DFT results

Formula; Space group; Method; Result; observed
trigonal HgNa₂Se₂; P3m1; r2SCAN+rVV10; "mass density 5.45 g/cm3; energy of cohesion 2.55 eV/atom"; -
monoclinic TcIrF₈; C2/c; r²SCAN; ferromagnetic stabilization energy relative to the lowest competing magnetic order -15 meV per magnetic atom; -
trigonal BeCO₃; P3₁21; PBE0; ΔEf -2.0 eV/atom; BeCO3 (phase not stated): formation enthalpy = -245 kcal/mol, or -2.12 eV/atom (298.15 K)
triclinic MgAgF₅; P1̄; HSE; calculated energy band gap 3.1 eV; -
orthorhombic Li₄K₂Te₃; Pnma; r²SCAN; "elastic shear modulus 11 GPa; Young modulus 29 GPa"; -
KY2CuS4; Cmcm; r2SCAN+rVV10; calculated energy band gap 1.1 eV; -
orthorhombic PaNTe; Pmmn; r2SCAN+rVV10; calculated energy band gap 0.3 eV; -
tetragonal TiRbF₅; I4/mmm; r2SCAN+rVV10; ΔEf -3.6 eV/atom; -
tetragonal HfCdTl₂Se₄; I4̄2m; DD-r2SCANH with spin-orbit coupling; difference between the lowest direct and fundamental band gaps (E_dir − Eg) in DD-r2SCANH 0.19 eV; -
orthorhombic Ni₂SeI; Pmmn; r2SCAN+rVV10; ΔEf -0.2 eV/atom; -
K2HgIn2O5; P-1; HSE; calculated smallest valence-to-conduction band separation at the same k-point 3.10 eV; -
rhombohedral Y₂NaKTe₄; R3̄m; r2SCAN+rVV10; average volume per atom 33 Å^3/atom; -
tetragonal Pd₂SrGe₂; I4/mmm; r²SCAN; "elastic shear modulus 34 GPa; Young modulus 91 GPa"; -
tetragonal CrSrF₄; P4/mmm; r2SCAN+U; ΔEf -3.4 eV/atom; -
paraelectric SbSI; -; an optimally tuned hybrid (PBE-based); "optimally tuned αSR 33.1 %; Wannier function spread (tuning orbital) 2.84 Å²"; -
cubic AlLiS₂; F4̄3m; r²SCAN; "mass density 2.08 g/cm3; formation energy with respect to competing phases 182 meV/atom; energy of cohesion 4.06 eV/atom"; -